First-principles data

compound; system; theory; remark; result
amorphous InGaZnO4; "O atom (neighbours Zn at 2.02 Å (which has 4 O), In at 2.11 Å (5 O), In at 2.12 Å (5 O), In at 2.27 Å (5 O); 2.54 Å from the defect) at an O vacancy (charge +2; the missing O was bonded to 3 In; nearest metals In at 2.1 Å, In at 2.2 Å, In at 2.2 Å, Zn at 3.0 Å and In at 3.2 Å)"; r2SCAN; "not checked against measurements; a learned potential made the glass; without the cell's charged background, about 0.2 eV higher per unit of positive charge; with the core hole its sign may differ"; "initial-state O 1s core-level binding energy shift relative to the O average in the defect-free film 0.55 eV; initial-state ΔBE(O 1s) vs. the same atom without the defect 0.45 eV"
amorphous In2O3; "O atom (bonded to 3 In; 3.96 Å from the defect) at interstitial H (charge -1; as a hydroxyl; nearest metals In at 2.3 Å, In at 2.6 Å, In at 2.7 Å, In at 2.8 Å and In at 3.0 Å)"; r2SCAN; "not checked against measurements; a learned potential made the glass; it may ionize in a larger cell; metals trap two of the electrons, and in HSE06 such forms are almost never as stable as charge +1; includes a lasting rearrangement of the glass; without the cell's charged background, about 0.2 eV higher per unit of positive charge; with the core hole its sign may differ"; "initial-state O 1s core-level binding energy shift relative to the O average in the defect-free film 0.24 eV; initial-state ΔBE(O 1s) vs. the same atom without the defect 0.32 eV"
amorphous In-Zn oxide (In:Zn = 1:3); "O atom (bonded to 2 In and 2 Zn; 2.82 Å from the defect) at an O vacancy (charge +2; the missing O was bonded to 2 In and 2 Zn; nearest metals Zn at 1.8 Å, Zn at 2.4 Å, In at 2.6 Å, Zn at 2.6 Å and In at 2.7 Å)"; r2SCAN; "not checked against measurements; a learned potential made the glass; without the cell's charged background, about 0.2 eV higher per unit of positive charge; with the core hole its sign may differ"; "initial-state O 1s core-level binding energy shift relative to the O average in the defect-free film -0.39 eV; initial-state ΔBE(O 1s) vs. the same atom without the defect 0.22 eV"
amorphous indium gallium zinc oxide with an atomic ratio of In:Ga:Zn = 10:1:1; "O atom (bonded to 4 In; 3.92 Å from the defect) at interstitial H (charge -1; as a hydroxyl; nearest metals In at 2.4 Å, In at 2.5 Å, In at 2.6 Å, In at 2.7 Å and In at 2.9 Å)"; r2SCAN; "not checked against measurements; a learned potential made the glass; the structure isn't a minimum in HSE06; it may ionize in a larger cell; metals trap two of the electrons, and in HSE06 such forms are almost never as stable as charge +1; includes a lasting rearrangement of the glass; without the cell's charged background, about 0.2 eV higher per unit of positive charge; with the core hole its sign may differ"; "initial-state O 1s core-level binding energy shift relative to the O average in the defect-free film 0.23 eV; initial-state ΔBE(O 1s) vs. the same atom without the defect -0.03 eV"
amorphous indium gallium zinc oxide with an atomic ratio of In:Ga:Zn = 2:1:2; "O atom (bonded to 2 In and 1 Zn; 2.67 Å from the defect) at an O vacancy (charge +2; the missing O was bonded to 1 In, 1 Ga and 1 Zn; nearest metals Zn at 2.3 Å, Ga at 2.7 Å, In at 3.0 Å, In at 3.1 Å and Ga at 3.4 Å)"; r2SCAN; "not checked against measurements; a learned potential made the glass; without the cell's charged background, about 0.2 eV higher per unit of positive charge; with the core hole its sign may differ"; "initial-state O 1s core-level binding energy shift relative to the O average in the defect-free film -0.09 eV; initial-state ΔBE(O 1s) vs. the same atom without the defect 0.35 eV"
amorphous In-Ga-Zn oxide (In:Ga:Zn = 1:1:4); "O atom (bonded to 1 In and 3 Zn; 3.20 Å from the defect) at interstitial H (charge +1; as a hydroxyl; nearest metals Zn at 2.5 Å, In at 2.6 Å, Ga at 2.7 Å, In at 2.8 Å and Zn at 2.9 Å)"; r2SCAN; "not checked against measurements; a learned potential made the glass; without the cell's charged background, about 0.2 eV higher per unit of positive charge; with the core hole its sign may differ"; "initial-state O 1s core-level binding energy shift relative to the O average in the defect-free film 0.03 eV; initial-state ΔBE(O 1s) vs. the same atom without the defect 0.03 eV"
a-In-Ga-O (cation ratio In:Ga = 1:1); "O atom (bonded to 3 In and 1 Ga; 3.07 Å from the defect) at an O vacancy holding two H (charge +2; as one H on metal and a hydroxyl; the missing O was bonded to 1 In and 2 Ga; nearest metals Ga at 1.8 Å, Ga at 1.9 Å, In at 2.4 Å, Ga at 3.4 Å and In at 3.8 Å)"; r2SCAN; "not checked against measurements; a learned potential made the glass; without the cell's charged background, about 0.2 eV higher per unit of positive charge; with the core hole its sign may differ"; "initial-state O 1s core-level binding energy shift relative to the O average in the defect-free film 0.08 eV; initial-state ΔBE(O 1s) vs. the same atom without the defect -0.04 eV"
a-In-Ga-O (cation ratio In:Ga = 3:1); "O atom (bonded to 4 In; 4.00 Å from the defect) at an O vacancy (charge 0; the missing O was bonded to 1 In and 2 Ga; nearest metals Ga at 1.5 Å, In at 1.9 Å, Ga at 2.4 Å, Ga at 2.7 Å and Ga at 3.5 Å)"; r2SCAN; "not checked against measurements; a learned potential made the glass; with the core hole its sign may differ"; "initial-state O 1s core-level binding energy shift relative to the O average in the defect-free film -0.05 eV; initial-state ΔBE(O 1s) vs. the same atom without the defect -0.03 eV"
amorphous indium gallium zinc oxide with an atomic ratio of In:Ga:Zn = 3:1:1; "O atom (bonded to 2 In, 1 Ga and 1 Zn; 3.51 Å from the defect) at an O vacancy holding one H (charge -1; as H on metal; the missing O was bonded to 3 In; nearest metals In at 1.8 Å, In at 2.0 Å, In at 2.5 Å, Zn at 2.6 Å and In at 3.6 Å)"; r2SCAN; "not checked against measurements; a learned potential made the glass; metals trap two of the electrons, and in HSE06 such forms are almost never as stable as charge +1; without the cell's charged background, about 0.2 eV higher per unit of positive charge; with the core hole its sign may differ"; "initial-state O 1s core-level binding energy shift relative to the O average in the defect-free film -0.20 eV; initial-state ΔBE(O 1s) vs. the same atom without the defect -0.14 eV"
amorphous indium gallium zinc oxide with an atomic ratio of In:Ga:Zn = 1:3:6; "O atom (bonded to 2 Ga and 1 Zn; 3.09 Å from the defect) at an O vacancy holding two H (charge 0; as two H on metals; the missing O was bonded to 1 Ga and 3 Zn; nearest metals Zn at 2.0 Å, Zn at 2.1 Å, Ga at 2.6 Å, Zn at 2.8 Å and Zn at 3.3 Å)"; r2SCAN; "not checked against measurements; a learned potential made the glass; with the core hole its sign may differ"; "initial-state O 1s core-level binding energy shift relative to the O average in the defect-free film 0.08 eV; initial-state ΔBE(O 1s) vs. the same atom without the defect 0.35 eV"
amorphous indium gallium zinc oxide with an atomic ratio of In:Ga:Zn = 1:1:2; "O atom (bonded to 2 In, 1 Ga and 1 Zn; 3.24 Å from the defect) at an O vacancy holding two H (charge +2; as one H on metal and a hydroxyl; the missing O was bonded to 2 In and 2 Zn; nearest metals In at 2.0 Å, Zn at 2.5 Å, In at 2.8 Å, Zn at 3.1 Å and Zn at 3.5 Å)"; r2SCAN; "not checked against measurements; a learned potential made the glass; without the cell's charged background, about 0.2 eV higher per unit of positive charge; with the core hole its sign may differ"; "initial-state O 1s core-level binding energy shift relative to the O average in the defect-free film 0.35 eV; initial-state ΔBE(O 1s) vs. the same atom without the defect 0.17 eV"
amorphous indium gallium zinc oxide with an atomic ratio of In:Ga:Zn = 2:1:1; "O atom (bonded to 2 In and 2 Zn; 3.39 Å from the defect) at an O vacancy holding one H (charge -1; as H on metal; the missing O was bonded to 1 Ga and 2 Zn; nearest metals Zn at 1.6 Å, Ga at 1.6 Å, Zn at 2.2 Å, Zn at 2.6 Å and In at 3.3 Å)"; r2SCAN; "not checked against measurements; a learned potential made the glass; the structure isn't a minimum in HSE06; it may ionize in a larger cell; metals trap two of the electrons, and in HSE06 such forms are almost never as stable as charge +1; without the cell's charged background, about 0.2 eV higher per unit of positive charge; with the core hole its sign may differ"; "initial-state O 1s core-level binding energy shift relative to the O average in the defect-free film 0.22 eV; initial-state ΔBE(O 1s) vs. the same atom without the defect 0.20 eV"
amorphous In-Ga-Zn oxide (In:Ga:Zn = 4:1:1); "O atom (bonded to 3 In; 3.08 Å from the defect) at an O vacancy holding one H (charge -1; as H on metal; the missing O was bonded to 4 In; nearest metals Ga at 1.7 Å, In at 1.7 Å, In at 1.8 Å, In at 3.2 Å and Zn at 3.6 Å)"; r2SCAN; "not checked against measurements; a learned potential made the glass; it may ionize in a larger cell; metals trap two of the electrons, and in HSE06 such forms are almost never as stable as charge +1; without the cell's charged background, about 0.2 eV higher per unit of positive charge; with the core hole its sign may differ"; "initial-state O 1s core-level binding energy shift relative to the O average in the defect-free film 0.29 eV; initial-state ΔBE(O 1s) vs. the same atom without the defect 0.06 eV"
a-In-Ga-O (cation ratio In:Ga = 1:2); "O atom (bonded to 1 In and 2 Ga; 2.62 Å from the defect) at an O vacancy (charge 0; the missing O was bonded to 1 In and 2 Ga; nearest metals Ga at 1.6 Å, Ga at 1.7 Å, In at 2.2 Å, In at 3.3 Å and Ga at 3.5 Å)"; r2SCAN; "not checked against measurements; a learned potential made the glass; with the core hole its sign may differ"; "initial-state O 1s core-level binding energy shift relative to the O average in the defect-free film -0.20 eV; initial-state ΔBE(O 1s) vs. the same atom without the defect 0.01 eV"
amorphous indium gallium zinc oxide with an atomic ratio of In:Ga:Zn = 3:1:2; "O atom (bonded to 3 In and 1 Zn; 3.58 Å from the defect) at interstitial H (charge -1; as H on metal; nearest metals Zn at 1.7 Å, In at 1.9 Å, In at 2.8 Å, Zn at 3.0 Å and Zn at 3.2 Å)"; r2SCAN; "not checked against measurements; a learned potential made the glass; usually not the lowest form at this charge; includes a lasting rearrangement of the glass; without the cell's charged background, about 0.2 eV higher per unit of positive charge; with the core hole its sign may differ"; "initial-state O 1s core-level binding energy shift relative to the O average in the defect-free film 0.23 eV; initial-state ΔBE(O 1s) vs. the same atom without the defect -0.02 eV"
a-Ga-Zn-O (cation ratio Ga:Zn = 1:1); "O atom (bonded to 2 Ga and 1 Zn; 3.69 Å from the defect) at an O vacancy holding two H (charge +2; as one H on metal and a hydroxyl; the missing O was bonded to 2 Ga and 2 Zn; nearest metals Ga at 1.8 Å, Zn at 2.6 Å, Zn at 2.9 Å, Ga at 3.0 Å and Zn at 3.1 Å)"; r2SCAN; "not checked against measurements; a learned potential made the glass; without the cell's charged background, about 0.2 eV higher per unit of positive charge; with the core hole its sign may differ"; "initial-state O 1s core-level binding energy shift relative to the O average in the defect-free film 0.30 eV; initial-state ΔBE(O 1s) vs. the same atom without the defect -0.04 eV"
amorphous In-Ga-Zn oxide (In:Ga:Zn = 4:2:3); O atom (neighbours Zn at 1.87 Å (which has 4 O), In at 2.06 Å (5 O), In at 2.08 Å (6 O)), defect-free, quenched sample 2; r2SCAN; "not checked against measurements; a learned potential made the glass"; initial-state O 1s core-level binding energy shift relative to the O average in the defect-free film -0.48 eV
amorphous indium gallium zinc oxide with an atomic ratio of In:Ga:Zn = 1:2:1; "O atom (bonded to 2 Ga and 1 Zn; 3.17 Å from the defect) at interstitial H (charge -1; as a hydroxyl; nearest metals Ga at 2.5 Å, Ga at 2.6 Å, Ga at 2.6 Å, In at 2.7 Å and Ga at 3.4 Å)"; r2SCAN; "not checked against measurements; a learned potential made the glass; metals trap two of the electrons, and in HSE06 such forms are almost never as stable as charge +1; includes a lasting rearrangement of the glass; without the cell's charged background, about 0.2 eV higher per unit of positive charge; with the core hole its sign may differ"; "initial-state O 1s core-level binding energy shift relative to the O average in the defect-free film 0.26 eV; initial-state ΔBE(O 1s) vs. the same atom without the defect 0.19 eV"
amorphous In-Zn oxide (In:Zn = 1:5); "O atom (bonded to 1 In and 3 Zn; 3.06 Å from the defect) at interstitial H (charge -1; as a hydroxyl; nearest metals Zn at 2.4 Å, Zn at 2.4 Å, Zn at 2.6 Å, Zn at 2.8 Å and Zn at 2.9 Å)"; r2SCAN; "not checked against measurements; a learned potential made the glass; it may ionize in a larger cell; metals trap two of the electrons, and in HSE06 such forms are almost never as stable as charge +1; includes a lasting rearrangement of the glass; without the cell's charged background, about 0.2 eV higher per unit of positive charge; with the core hole its sign may differ"; "initial-state O 1s core-level binding energy shift relative to the O average in the defect-free film -0.13 eV; initial-state ΔBE(O 1s) vs. the same atom without the defect -0.28 eV"
a-In-Zn-O (cation ratio In:Zn = 5:1); "O atom (bonded to 4 In; 3.12 Å from the defect) at interstitial H (charge -1; as a hydroxyl; nearest metals In at 2.5 Å, In at 2.6 Å, In at 2.6 Å, In at 2.7 Å and In at 3.0 Å)"; r2SCAN; "not checked against measurements; a learned potential made the glass; it may ionize in a larger cell; metals trap two of the electrons, and in HSE06 such forms are almost never as stable as charge +1; includes a lasting rearrangement of the glass; without the cell's charged background, about 0.2 eV higher per unit of positive charge; with the core hole its sign may differ"; "initial-state O 1s core-level binding energy shift relative to the O average in the defect-free film 0.19 eV; initial-state ΔBE(O 1s) vs. the same atom without the defect -0.23 eV"
amorphous In-Ga-Zn oxide (In:Ga:Zn = 2:2:1); "O atom (bonded to 2 In and 1 Ga; to 3 In and 1 Ga without the defect; 3.65 Å from the defect) at interstitial H (charge -1; as a hydroxyl; nearest metals Ga at 2.4 Å, In at 2.6 Å, In at 2.6 Å, In at 2.6 Å and In at 2.9 Å)"; r2SCAN; "not checked against measurements; a learned potential made the glass; it may ionize in a larger cell; metals trap two of the electrons, and in HSE06 such forms are almost never as stable as charge +1; without the cell's charged background, about 0.2 eV higher per unit of positive charge; with the core hole its sign may differ"; "initial-state O 1s core-level binding energy shift relative to the O average in the defect-free film -0.43 eV; initial-state ΔBE(O 1s) vs. the same atom without the defect -0.27 eV"
amorphous indium gallium zinc oxide with an atomic ratio of In:Ga:Zn = 5:1:6; "O atom (bonded to 2 In and 2 Zn; to 2 In and 1 Zn without the defect; 3.50 Å from the defect) at an O vacancy holding one H (charge +1; as H on metal; the missing O was bonded to 2 In and 2 Zn; nearest metals Zn at 2.0 Å, In at 2.2 Å, Zn at 2.2 Å, In at 2.3 Å and Ga at 3.7 Å)"; r2SCAN; "not checked against measurements; a learned potential made the glass; without the cell's charged background, about 0.2 eV higher per unit of positive charge; with the core hole its sign may differ"; "initial-state O 1s core-level binding energy shift relative to the O average in the defect-free film -0.11 eV; initial-state ΔBE(O 1s) vs. the same atom without the defect 0.15 eV"
a-In-Zn-O (cation ratio In:Zn = 1:1); "O atom (bonded to 3 In and 1 Zn; 3.15 Å from the defect) at an O vacancy (charge +2; the missing O was bonded to 4 In; nearest metals In at 2.3 Å, In at 2.3 Å, In at 2.3 Å, In at 2.5 Å and In at 3.3 Å)"; r2SCAN; "not checked against measurements; a learned potential made the glass; the structure isn't a minimum in HSE06; includes a lasting rearrangement of the glass; without the cell's charged background, about 0.2 eV higher per unit of positive charge; with the core hole its sign may differ"; "initial-state O 1s core-level binding energy shift relative to the O average in the defect-free film 0.30 eV; initial-state ΔBE(O 1s) vs. the same atom without the defect -0.04 eV"
amorphous Ga-Zn oxide (Ga:Zn = 1:2); "O atom (bonded to 2 Ga and 1 Zn; 2.68 Å from the defect) at an O vacancy holding one H (charge +1; as H on metal; the missing O was bonded to 1 Ga and 3 Zn; nearest metals Ga at 1.8 Å, Zn at 1.9 Å, Zn at 2.4 Å, Zn at 3.0 Å and Zn at 3.2 Å)"; r2SCAN; "not checked against measurements; a learned potential made the glass; without the cell's charged background, about 0.2 eV higher per unit of positive charge; with the core hole its sign may differ"; "initial-state O 1s core-level binding energy shift relative to the O average in the defect-free film -0.05 eV; initial-state ΔBE(O 1s) vs. the same atom without the defect -0.14 eV"
amorphous In-Ga oxide (In:Ga = 2:1); "O atom (bonded to 1 In and 2 Ga; to 2 In and 2 Ga without the defect; 3.35 Å from the defect) at an O vacancy holding one H (charge -1; as H on metal; the missing O was bonded to 3 In and 1 Ga; nearest metals In at 1.7 Å, Ga at 2.2 Å, In at 2.2 Å, Ga at 2.5 Å and Ga at 3.5 Å)"; r2SCAN; "not checked against measurements; a learned potential made the glass; metals trap two of the electrons, and in HSE06 such forms are almost never as stable as charge +1; without the cell's charged background, about 0.2 eV higher per unit of positive charge; with the core hole its sign may differ"; "initial-state O 1s core-level binding energy shift relative to the O average in the defect-free film 0.03 eV; initial-state ΔBE(O 1s) vs. the same atom without the defect -0.46 eV"
amorphous In-Zn oxide (In:Zn = 2:1); "O atom (neighbours Zn at 2.01 Å (which has 4 O), In at 2.11 Å (5 O), In at 2.11 Å (6 O); 2.48 Å from the defect) at an O vacancy holding one H (charge -1; as H on metal; the missing O was bonded to 3 In and 1 Zn; nearest metals Zn at 1.8 Å, In at 1.8 Å, In at 2.2 Å, Zn at 2.9 Å and In at 3.2 Å)"; r2SCAN; "not checked against measurements; a learned potential made the glass; it may ionize in a larger cell; metals trap two of the electrons, and in HSE06 such forms are almost never as stable as charge +1; without the cell's charged background, about 0.2 eV higher per unit of positive charge; with the core hole its sign may differ"; "initial-state O 1s core-level binding energy shift relative to the O average in the defect-free film -0.70 eV; initial-state ΔBE(O 1s) vs. the same atom without the defect -0.73 eV"
amorphous In-Ga-Zn oxide (In:Ga:Zn = 1:3:2); "O atom (bonded to 1 In and 2 Ga; 2.44 Å from the defect) at an O vacancy holding one H (charge -1; as H on metal; the missing O was bonded to 1 In and 3 Ga; nearest metals Ga at 1.8 Å, Ga at 2.2 Å, In at 2.2 Å, Ga at 2.4 Å and Ga at 3.0 Å)"; r2SCAN; "not checked against measurements; a learned potential made the glass; metals trap two of the electrons, and in HSE06 such forms are almost never as stable as charge +1; includes a lasting rearrangement of the glass; without the cell's charged background, about 0.2 eV higher per unit of positive charge; with the core hole its sign may differ"; "initial-state O 1s core-level binding energy shift relative to the O average in the defect-free film 0.30 eV; initial-state ΔBE(O 1s) vs. the same atom without the defect 0.08 eV"
a-Ga-Zn-O (cation ratio Ga:Zn = 5:1); "O atom (bonded to 3 Ga; 2.67 Å from the defect) at interstitial H (charge -1; as H on metal; nearest metals Ga at 1.6 Å, Ga at 2.4 Å, Ga at 2.9 Å, Ga at 3.0 Å and Zn at 3.1 Å)"; r2SCAN; "not checked against measurements; a learned potential made the glass; usually not the lowest form at this charge; without the cell's charged background, about 0.2 eV higher per unit of positive charge; with the core hole its sign may differ"; "initial-state O 1s core-level binding energy shift relative to the O average in the defect-free film -0.45 eV; initial-state ΔBE(O 1s) vs. the same atom without the defect -0.58 eV"